compound & space group & functional & volume [Å³/atom] \\
\hline
ordered Si2.5Ge0.5C2 & R3m & rev-vdW-DF2 & 12.7 \\